Crystal  Symmetry  Case  Method  Surface energy [J/m²]
PbTiSiO5  C2/c  (100) surface  r2SCAN meta-GGA  0.48
Ga11N12Zn  P31m  (10-10) slab  r2SCAN meta-GGA  1.89
ordered Hg0.5Cd0.25Zn0.25S  P2221  (041) slab  r2SCAN meta-GGA  0.36
AlAu5Ca  I-4m2  (101) slab  r2SCAN meta-GGA  0.99